Calculated properties

Compound & System & Theory & Remark & ¹⁷O quadrupolar coupling constant C_Q [MHz] \\
\hline
amorphous InGaZnO4 of low density (5.53 g/cm³) & O atom (bonded to 3 In and 1 Zn at 1.98 to 2.40 Å), defect-free, quenched sample 6 & LAK on r2SCAN geometries & such values missed their lab check; a learned potential made the glass & 3.61 \\